Calculated properties

According to DD-RSH-CAM, C2H6N4Se2 (space group P2_1/c, no. 14) (biaxial ε_∥ = +0.5%, (001) plane) has a calculated E_g (direct) of 3.042 eV.
At the HSE level, barium hexafluorostannate (space group Fm-3m, no. 225) (under biaxial strain of +1.6% in the (111) plane, other dimensions fixed) shows a calculated E_g (direct) of 7.998 eV, an E(ε) − E(0) of 2.397 meV atom⁻¹ and a ⟨σ_∥⟩ (tension positive) of 1.315 GPa.
At the DD-RSH-CAM level, gallium(III) oxide (space group Pnma, no. 62) (lattice parameters set to Sc2O3 values) shows a calculated E_g (direct) of 3.641 eV. Experimentally, unstrained Ga2O3 (β, C2/m) has a smallest direct gap of 4.9 eV (ARPES).
At the GW (G0W0@r2SCAN) level, Sr3GeO (space group Pnma) (-1.2% uniaxial strain along [010]) (remark: doubtful: the k-mesh, or the interpolation on it, may be too coarse) shows a calculated E_g (direct) of 0.946 eV.
According to evGW0@r2SCAN, C6Br4O6Ru2 (space group C2/m, no. 12) has a calculated E_g (direct) of 5.282 eV.
At the RS-DDH level, ordered Cd0.4Mg0.6S0.6Se0.4 (space group Imm2, no. 44) (biaxial ε_∥ = +1.6%, (010) plane) shows a calculated E_g (direct) of 3.289 eV.
According to revPBE0, InGaAl5P7 (space group R3m) (+2% biaxial strain in the (0001) plane) has a calculated E_g (direct) of 2.894 eV, an E(ε) − E(0) of 9.777 meV atom⁻¹ and a ⟨σ_∥⟩ (tension positive) of 3.557 GPa.
At the r2SCANh level, GaAl3BP5 (space group R3m) shows a calculated E_g (direct) of 1.860 eV.
According to PBEsol+D3(BJ), cubic aluminium phosphide has a calculated E_g (direct) of 3.082 eV. Experimentally, it has a smallest direct gap of 3.62 eV.
According to HSE06+D3(BJ), C3H6NSb (space group C2/c, no. 15) has a calculated E_g (direct) of 4.495 eV.
According to HSE, ordered Ge1.5Si1.5N4 (space group R3, no. 146) (biaxial ε_∥ = +0.75%, (0001) plane) has a calculated E_g (direct) of 4.563 eV.
According to rVV10, ScSiSe3 (space group P-31m, no. 162) (lattice parameters set to ScSiTe3 values) has a calculated E_g (direct) of 1.403 eV.
At the WC level, Mg3ZnO4 (space group Pmmm) shows a calculated E_g (direct) of 3.459 eV.
According to evGW0@r2SCAN, ordered Sr0.75Ca0.25S (space group P4/mmm, no. 123) has a calculated E_g (direct) of 4.280 eV.
At the HSE06+D3(BJ) level, C10H8I2N2Pt (space group C2/c, no. 15) (at 4 GPa) shows a calculated E_g (direct) of 2.242 eV.
According to GW (G0W0@r2SCAN), HfGeS4 (space group I41/a) has a calculated E_g (direct) of 1.581 eV.
At the B1WC level, CsAuBr2I (space group I4/mmm, no. 139) shows a calculated E_g (direct) of 1.438 eV.
According to GGA-PBEsol, double perovskite NaLa2TaO6 (biaxial ε_∥ = -0.5%, (001) plane) has a calculated E_g (direct) of 4.166 eV.
According to HSE, lead(II,IV) oxide (space group Pbam, no. 55) (biaxial ε_∥ = -0.5%, (001) plane) has a calculated E_g (direct) of 2.640 eV, a hole conductivity effective mass (directional harmonic mean) of 0.634 m_e, an E(ε) − E(0) of 0.200 meV atom⁻¹ and a ⟨σ_∥⟩ (tension positive) of -0.369 GPa.
According to DD-r2SCANH, carbon dioxide-III (at 4 GPa) has a calculated E_g (direct) of 12.57 eV.
According to HSE, ordered Zn0.5Hg0.5S (space group P2_1/m, no. 11) has a calculated E_g (direct) of 1.738 eV.
According to evGW0@r2SCAN, InAlTe2 (space group I-42d) has a calculated E_g (direct) of 2.319 eV.
According to HSE, TlAlF6 (space group R-3, no. 148) has a calculated E_g (direct) of 5.623 eV, a hole conductivity effective mass (directional harmonic mean) of 3.292 m_e, a VRH shear modulus G of 28.23 GPa, a VRH-averaged elastic modulus E of 61.61 GPa, a C11 of 55.41 GPa and a C12 of -14.24 GPa.
At the evGW0@r2SCAN level, C6H16O14 (space group P-1, no. 2) shows a calculated E_g (direct) of 8.555 eV.